Simulation summary

crystal, space group, case, method, result
GaMn₂ZnO₆, "P1, no. 1", at 300 K, r2SCAN+U, lattice thermal conductivity κL 8.8 W/m-K; lattice contribution to thermal conductivity in the isotopically pure limit 8.9 W/m-K; lattice contribution to the thermal conductivity with 100 nm grains 5.3 W/m-K; phononic thermal diffusivity 2.8 mm²/s; constant-volume volumetric heat capacity ρc_v 3.18 MJ/(m³ K); anharmonic phonon linewidth as a percentage of phonon frequency (weighted by heat capacity) 1.8
Ga₂Sr₃As₄, "C2/c, no. 15", at 600 K, r2SCAN+rVV10, lattice thermal conductivity κL 0.98 W/m-K; lattice contribution to thermal conductivity in the isotopically pure limit 0.98 W/m-K; lattice contribution to the thermal conductivity with 100 nm grains 0.83 W/m-K; phononic thermal diffusivity 0.63 mm²/s; constant-volume volumetric heat capacity ρc_v 1.54 MJ/(m³ K); anharmonic phonon linewidth as a percentage of phonon frequency (weighted by heat capacity) 4.0
CaGeSiO₅, "C2/c, no. 15", at 300 K, r²SCAN, "a-axis phonon thermal conductivity κph 6.6 W/m-K; b-direction phonon thermal conductivity kph 7.1 W/m-K; κL,c 6.5 W/m-K"
Ba3Sc2MoO9, P-3m1, at 600 K, r²SCAN, "a-axis phonon thermal conductivity κph 2.6 W/m-K; b-direction phonon thermal conductivity kph 2.6 W/m-K; κL,c 2.7 W/m-K"
LiLa2OsO6, P21/c, at 300 K, r²SCAN, "a-axis phonon thermal conductivity κph 3.5 W/m-K; b-direction phonon thermal conductivity kph 2.4 W/m-K; κL,c 3.6 W/m-K"
MgV(CO3)2, R-3, at 300 K, r2SCAN+U, "a-axis phonon thermal conductivity κph 19 W/m-K; b-direction phonon thermal conductivity kph 19 W/m-K; κL,c 15 W/m-K"
PbSb₂O₆, "P3̄1m, no. 162", at 300 K, r²SCAN, lattice thermal conductivity κL 5.5 W/m-K; lattice contribution to thermal conductivity in the isotopically pure limit 5.5 W/m-K; lattice contribution to the thermal conductivity with 100 nm grains 4.6 W/m-K; phononic thermal diffusivity 2.6 mm²/s; constant-volume volumetric heat capacity ρc_v 2.13 MJ/(m³ K); anharmonic phonon linewidth as a percentage of phonon frequency (weighted by heat capacity) 1.2
Pd₂P₂O₇, "C2/c, no. 15", at 600 K, r²SCAN, lattice thermal conductivity κL 3.0 W/m-K; lattice contribution to thermal conductivity in the isotopically pure limit 3.1 W/m-K; lattice contribution to the thermal conductivity with 100 nm grains 2.4 W/m-K; phononic thermal diffusivity 1.1 mm²/s; constant-volume volumetric heat capacity ρc_v 2.83 MJ/(m³ K); anharmonic phonon linewidth as a percentage of phonon frequency (weighted by heat capacity) 3.3